DD-PBE0+SOC predicts that CaMg2Ga2N4 (space group Cm) has a computed Eg^dir of 3.042 eV.